According to DFT-PBEsol, Ga_Y[0] (next to 3 Ga and 4 Pt) in triclinic Y4PtGa3 (P1) (32-atom cell, chemical potentials of the pure elements) has a formation energy E_f of 1.59 eV.